Computed values

When Ga2GeTe (I-42d) (start: r²SCAN) is calculated with GW (G₀W₀@r2SCAN), the calculated energy gap is 1.33 eV.
When Sc2(CN2)3 (scandium carbodiimide) (R-3c) is calculated with r2SCAN, the ΔEf is -0.87 eV per atom.